{"compound": "InGaZnO₄ quenched into the amorphous state at 270 K ps⁻¹", "system": "O atom (bonded to 1 In and 2 Ga; 3.28 Å from the defect) at an O vacancy (charge 0; the missing O was bonded to 2 In, 1 Ga and 1 Zn; nearest metals Ga at 1.6 Å, In at 1.9 Å, Zn at 2.0 Å, In at 2.3 Å and In at 3.6 Å)", "method": "HSE06 on r2SCAN geometries", "remark": "such values missed their lab check; a learned potential made the glass", "C_Q (e²qQ/h) of ¹⁷O [MHz]": 4.42}